compound, system, functional, remark, result
RhCl(CO)2 on the (111) surface of rhodium precovered with 11.9 aluminum atoms per nm², 1.01 nm² surface supercell, optB88-vdW//rev-vdW-DF2, the same calculation in rev-vdW-DF2 missed its lab check on clean surfaces; a bond is so stretched that an adsorbate may be little more than its pieces; an adsorbed state may be short-lived; it may split as it lands; the search may have missed a lower arrangement of the layer, "ΔE_ads (negative for stable adsorption) -4.24 eV; change in adsorbate binding energy from the clean surface (positive = weakened, negative = strengthened) -0.71 eV"
"N2H4 adsorbed on aminated monoclinic HfO2(001), with 3.8 bridging NH2 and 3.8 bridging OH per nm²", "coverage 0.95 per nm², intact", r²SCAN+rVV10, "not checked against measurements; the surface is metastable, as it has a lower form", binding energy to the surface (negative if bound) -1.20 eV
O2 on the (0001) surface of ruthenium precovered with 5.9 CO species per nm², 1.02 nm² surface supercell, RPBE//rev-vdW-DF2, the same calculation in rev-vdW-DF2 missed its lab check on clean surfaces; an adsorbed state may be short-lived, ΔE_ads (negative for stable adsorption) -1.30 eV
IrF6 adsorbed on Si-terminated IrSi(011) (axes b < a < c) precovered with 7.6 I per nm², 1.57 nm² cell, r²SCAN+rVV10//rev-vdW-DF2, "the same calculation in rev-vdW-DF2 missed its lab check on clean surfaces; the layer rearranges into a higher form than its reference, and a lower one may exist", ΔE_ads (negative for stable adsorption) -2.86 eV